Nb4Cu3Rh in Pmmm, on the lattice of Nb4Ir3Rh
functional: r2SCAN
nearest-neighbor distance averaged over all atoms: 2.792 Å
⟨d⟩ from the Cu site to its 12 NNs: 2.816 Å

Fe3Sn2Ge in P6/mmm, #191, ↑↑↓
functional: PBEsol
nearest-neighbor distance averaged over all atoms: 2.556 Å

Ba3Li3CdAu4 in Cm, #8, cell parameters taken from Ba3Mg3CdAu4
functional: PBEsol
nearest-neighbor distance averaged over all atoms: 2.963 Å
⟨d⟩ from the Li site to its 10 NNs: 3.179 Å

IrIn2 in Fddd, +3% biaxial strain in the (001) plane, other dimensions held
functional: r2SCAN
nearest-neighbor distance averaged over all atoms: 2.783 Å
smallest first-neighbour distance of indium: 2.742 Å
largest In–ligand distance in the first coordination shell: 3.189 Å

α-oxygen, initialized in the C2/c phase
functional: rVV10
remark: doubtful
nearest-neighbor distance averaged over all atoms: 1.228 Å
a: 4.134 Å
lattice constant b: 5.292 Å
lattice constant c: 3.357 Å

KRuO3 in P21/c, +1% biaxial strain in the (001) plane, other dimensions held
functional: HSE06
nearest-neighbor distance averaged over all atoms: 1.957 Å
smallest first-neighbour distance of oxygen: 1.712 Å
largest O–ligand distance in the first coordination shell: 2.039 Å

In4BAs3Sb2 in Cm, #8, biaxially strained by +2% in the (001) plane, cell otherwise fixed
functional: r2SCAN
nearest-neighbor distance averaged over all atoms: 2.499 Å
smallest first-neighbour distance of antimony: 2.340 Å
largest Sb–ligand distance in the first coordination shell: 2.508 Å

ScCd3AlO6 in R3m, #160, cell parameters taken from ScZn3AlO6
functional: PBEsol
nearest-neighbor distance averaged over all atoms: 1.922 Å
⟨d⟩ from the Cd site to its 4 NNs: 2.026 Å

Ru3Ir3Co in Cm, #8, 120° spin spiral
functional: PBEsol
nearest-neighbor distance averaged over all atoms: 2.619 Å

YRu3B2 in P6/mmm, #191, cell parameters taken from URu3B2
functional: PBEsol
nearest-neighbor distance averaged over all atoms: 2.284 Å
⟨d⟩ from the Y site to its 20 NNs: 3.094 Å

Bi2Te3-type indium(III) telluride, +4.5% shear, axes [1-100] and [11-20]
functional: r2SCAN+D3(BJ)
nearest-neighbor distance averaged over all atoms: 2.904 Å
smallest first-neighbour distance of tellurium: 2.858 Å
largest Te–ligand distance in the first coordination shell: 3.210 Å

Al5N2Sb3 in Cm, #8, cell parameters taken from Ga5N2Sb3
functional: r2SCAN
nearest-neighbor distance averaged over all atoms: 2.224 Å
average distance from the Al site to its first coordination shell: 2.251 Å

Cd3HgSe4 in Pm, #6, biaxially strained by -3.6% in the (100) plane, cell otherwise fixed
functional: r2SCAN
nearest-neighbor distance averaged over all atoms: 2.597 Å
smallest first-neighbour distance of selenium: 2.594 Å
largest Se–ligand distance in the first coordination shell: 2.623 Å

CoMo2Ru3 in P-6m2, #187, cell parameters taken from WMo2Ru3
functional: r2SCAN
nearest-neighbor distance averaged over all atoms: 2.705 Å
⟨d⟩ from the Co site to its 12 NNs: 2.715 Å

POF in P21, #4, +3.6% axial strain along [001] at fixed cross-section
functional: HSE06+D3
nearest-neighbor distance averaged over all atoms: 1.593 Å
smallest first-neighbour distance of oxygen: 1.606 Å
largest O–ligand distance in the first coordination shell: 1.643 Å

InSc2Al4N7 in R3m, #160, cell parameters taken from InGa2Al4N7
functional: r2SCAN
nearest-neighbor distance averaged over all atoms: 1.895 Å
⟨d⟩ from the Sc site to its 4 NNs: 2.016 Å

Cd2Zn3Te2O3 in P1, #1, cell parameters taken from Mg2Zn3Te2O3
functional: HSE06
nearest-neighbor distance averaged over all atoms: 2.119 Å
average distance from the Cd site to its first coordination shell: 2.192 Å

Y2HfO5 in Cmcm, #63, biaxially strained by +2.4% in the (001) plane, cell otherwise fixed
functional: r2SCAN
nearest-neighbor distance averaged over all atoms: 2.139 Å
smallest first-neighbour distance of hafnium: 2.029 Å
largest Hf–ligand distance in the first coordination shell: 2.187 Å

GaAlSe2 in I4/mcm, #140, biaxially strained by +1.5% in the (001) plane, cell otherwise fixed
functional: HSE06
nearest-neighbor distance averaged over all atoms: 2.580 Å
smallest first-neighbour distance of aluminum: 2.405 Å
largest Al–ligand distance in the first coordination shell: 2.405 Å

antifluorite potassium hexachlororhenate in Fm-3m, #225, +3% axial strain along [001] at fixed cross-section
functional: HSE06
remark: not the ground state
nearest-neighbor distance averaged over all atoms: 2.620 Å
smallest first-neighbour distance of potassium: 3.540 Å
largest K–ligand distance in the first coordination shell: 3.590 Å

Tl2NbO3F in I4mm, -1.5% uniaxial strain along [100], other dimensions held
functional: r2SCAN
nearest-neighbor distance averaged over all atoms: 2.210 Å
largest Nb–ligand distance in the first coordination shell: 2.241 Å

Y4N2STe2 in C2/m, #12, +1.6% axial strain along [001] at fixed cross-section
functional: HSE06
nearest-neighbor distance averaged over all atoms: 2.438 Å
smallest first-neighbour distance of yttrium: 2.138 Å
largest Y–ligand distance in the first coordination shell: 2.340 Å

SnGeO2 in Pc, #7, biaxially strained by +1% in the (010) plane, cell otherwise fixed
functional: r2SCAN+rVV10
nearest-neighbor distance averaged over all atoms: 1.963 Å
smallest first-neighbour distance of germanium: 1.888 Å
largest Ge–ligand distance in the first coordination shell: 1.938 Å

Mo2Si in P-31m, #162, biaxially strained by +1.5% in the (0001) plane, cell otherwise fixed
functional: r2SCAN
nearest-neighbor distance averaged over all atoms: 2.416 Å
smallest first-neighbour distance of silicon: 2.490 Å
largest Si–ligand distance in the first coordination shell: 2.515 Å

Na3AuTe2 in I4132, #214, +3.6% axial strain along [111] at fixed cross-section
functional: HSE06
nearest-neighbor distance averaged over all atoms: 2.904 Å
smallest first-neighbour distance of sodium: 3.198 Å
largest Na–ligand distance in the first coordination shell: 3.660 Å

RbNa2P in R3m, on the lattice of CsNa2P
functional: HSE06
nearest-neighbor distance averaged over all atoms: 3.044 Å
⟨d⟩ from the Rb site to its 11 NNs: 3.941 Å

Pb2Cr3As2O2 in I-4m2, -3% biaxial strain in the (001) plane, other dimensions held
functional: PBEsol
nearest-neighbor distance averaged over all atoms: 2.292 Å
smallest first-neighbour distance of lead: 2.595 Å
largest Pb–ligand distance in the first coordination shell: 2.751 Å

Pb2Se3 in R-3m, #166, cell parameters taken from Sn2Se3
functional: r2SCAN+rVV10
nearest-neighbor distance averaged over all atoms: 2.855 Å
⟨d⟩ from the Pb site to its 6 NNs: 2.913 Å

B1 hafnium nitride, +2.4% axial strain along [111] at fixed cross-section
functional: r2SCAN
nearest-neighbor distance averaged over all atoms: 2.281 Å
smallest first-neighbour distance of hafnium: 2.281 Å
largest Hf–ligand distance in the first coordination shell: 2.281 Å

BaNi4O7 in P63/m, on the lattice of BaFe4O7
functional: r2SCAN
remark: doubtful
nearest-neighbor distance averaged over all atoms: 2.013 Å
average distance from the Ni site to its first coordination shell: 1.948 Å

InBi in P4/nmm, +2% uniaxial strain along [110], other dimensions held
functional: r2SCAN
nearest-neighbor distance averaged over all atoms: 3.098 Å
smallest first-neighbour distance of bismuth: 3.098 Å
largest Bi–ligand distance in the first coordination shell: 3.098 Å

BaInVF6 in P3m1, #156, 120° spin spiral
functional: PBEsol
nearest-neighbor distance averaged over all atoms: 2.119 Å